formula, symmetry, system, functional, remark, ΔE_sub [eV]
rhombohedral diindium trioxide, -, "Re at the In position (Re_In), 1 in 16", HSE06, doubtful: it includes the strain energy of another functional's geometry, 2.4
scheelite-type barium molybdate(VI), -, "Ni at the Mo position (Ni_Mo), 1 in 4", HSE06, -, 10.7
Ti4CuGaN2, P-6m2, "Au substituting for Cu, 1 in 4", PBEsol, -, -1.1
PtAu3, Pmm2, "Ni substituting for Au (site 1 of 3), 1 in 24", optPBE-vdW, -, 0.3